Calculated properties

compound & case & functional & remark & result \\
\hline
amorphous Ga-Zn-O with Ga:Zn = 2:1 & Ga atom (with a share of the trapped electrons; neighbours O at 1.86, 1.95 and 2.01 Å; nearest metal Zn at 2.42 Å; 1.7 Å from the defect) at an O vacancy with one H 2.3 Å away (charge -1; as H on metal; the missing O was bonded to 2 Ga and 1 Zn; the metals nearest to the vacant site are Zn at 1.2 Å, Ga at 1.7 Å, Ga at 2.5 Å, Ga at 3.0 Å and Ga at 3.1 Å) & HSE06 on r2SCAN geometries & such values missed their lab check; a learned potential made the glass; metals trap two of the electrons & ⁷¹Ga quadrupole coupling constant (C_Q) -34.8 MHz; electric field gradient asymmetry parameter 0.29 \\
amorphous InGaZnO_x (In/Ga/Zn molar ratio 2/3/1) & Ga atom (neighbours O at 1.82, 1.83 and 1.86 Å; H at 1.64 Å; nearest metal Ga at 3.01 Å; 1.64 Å from the defect) at an O vacancy holding two H (charge +2; as one H on metal and a hydroxyl; the missing O was bonded to 1 In and 2 Ga; nearest metals Ga at 1.9 Å, In at 1.9 Å, Ga at 3.1 Å, Ga at 3.2 Å and Ga at 3.6 Å) & LAK on r2SCAN geometries & such values missed their lab check; a learned potential made the glass; includes a lasting rearrangement of the glass & ⁷¹Ga quadrupole coupling constant (C_Q) 11.7 MHz; electric field gradient asymmetry parameter 0.24 \\
amorphous Ga-Zn-O with Ga:Zn = 5:1 & Ga atom (bonded to 4 O at 1.75 to 1.91 Å), non-defective cell, melt-quench realization 5 & r2SCAN with semicore states & such values missed their lab check; a learned potential made the glass & ⁷¹Ga quadrupole coupling constant (C_Q) -26.2 MHz \\
amorphous In-Ga oxide (In:Ga = 1:2) & Ga atom (bonded to 4 O; 3.42 Å from the defect) at interstitial H (charge -1; as H on metal; nearest metals In at 1.8 Å, In at 1.9 Å, Ga at 2.6 Å, Ga at 3.0 Å and Ga at 3.1 Å) & LAK on r2SCAN geometries & such values missed their lab check; a learned potential made the glass; usually not the lowest form at this charge; includes a lasting rearrangement of the glass & ⁷¹Ga quadrupole coupling constant (C_Q) 19.9 MHz \\
amorphous In-Ga-O with In:Ga = 1:5 & Ga atom (bonded to 6 O at 1.86 to 2.29 Å), non-defective cell, melt-quench realization 8 & LAK on r2SCAN geometries & such values missed their lab check; a learned potential made the glass & ⁷¹Ga quadrupole coupling constant (C_Q) -14.5 MHz \\
amorphous InGaZnO_x (In/Ga/Zn molar ratio 1/4/1) & Ga atom (bonded to 4 O; 3.98 Å from the defect) at an O vacancy holding one H (charge +1; as H on metal; the missing O was bonded to 1 In, 1 Ga and 1 Zn; nearest metals Ga at 1.9 Å, In at 2.1 Å, Zn at 2.2 Å, Ga at 3.5 Å and Zn at 3.6 Å) & LAK on r2SCAN geometries & such values missed their lab check; a learned potential made the glass & ⁷¹Ga quadrupole coupling constant (C_Q) -12.5 MHz \\